Calculated properties

Ca3CePu2N6 (C2/m) by r2SCAN meta-GGA -> effective mass of electrons along the crystallographic b axis 5.2 m_e, electron effective mass at 13° from the normal to the bc plane 9.1 m_e, conduction-band effective mass at 13° from the c axis 22 m_e